Simulation summary

low-density non-crystalline InGaZnO4 (mass density 5.53 g/cm³), In atom (bonded to 5 O; 2.86 Å from the defect) at an O vacancy holding two H (charge +2; as one H on metal and a hydroxyl; the missing O was bonded to 2 In, 1 Ga and 1 Zn; nearest metals Ga at 1.7 Å, Zn at 2.0 Å, In at 2.6 Å, In at 2.9 Å and Ga at 3.1 Å) by DFT (r2SCAN) (remark: not checked against measurements; a learned potential made the glass; without the cell's charged background, about 0.2 eV higher per unit of positive charge; with the core hole its sign may differ) -> In 1s XPS binding energy shift (initial-state approximation) referenced to the mean of all In sites in the defect-free film 0.26 eV, In 1s binding energy shift in the initial-state approximation, relative to the same atom without the defect 0.29 eV